Formula & Space group & System & Method & Remark & Result \\
\hline
IGZO & R3m & biaxial ε$_∥$ = +2.4%, (0001) plane & vdW-DF-cx & - & cell volume per atom 12 Å^3/atom \\
MgFeF$_4$ & Cmmm & - & PET-OMat-S (machine-learned potential) & without LO-TO splitting & highest-frequency Γ mode without LO–TO splitting 482 1/cm \\
ScGaAl2O6 & R3 & - & SevenNet-l3i5 (machine-learned potential) & - & formation energy from the elements -2.8 eV atom⁻¹ \\
EuTe & Fm-3m & -2% uniaxial strain along [111] & PBE & - & net magnetization 3.5 μ_B/atom \\
GeSi$_2$O$_6$ & C222 & +2% [010] uniaxial strain & CHGNet 0.3.0 (machine-learned potential) & - & cell volume per atom 15 Å^3/atom \\
ordered Sn$_{0.5625}$Si$_{0.4375}$ & Cmm2 & biaxial ε$_∥$ = -1.6%, (001) plane & MACE-MPA-0 (machine-learned potential) & - & cell volume per atom 28 Å^3/atom \\
SrYCoO$_4$ & I4mm & - & r2SCAN & - & calculated band gap 0.8 eV \\
LaSc2S4Cl & P4/mmm & - & r2SCAN & - & cell volume per atom 29 Å^3/atom \\